{"formula": "corundum (Al₂O₃)", "case": "Tc_{Al}, in its lowest form at each charge", "xc": "HSE06 hybrid DFT", "remark": "the supercell may bias an open shell's anisotropy; not checked against measurements", "biaxial strain coefficient of the formation energy ((001) plane, tensile strain positive) in charge state -1, Fermi energy at the valence-band maximum [meV/%]": -311, "formation energy change per unit tensile strain under [100] uniaxial stress, q = -1, E_F at the valence band maximum [meV/%]": -109}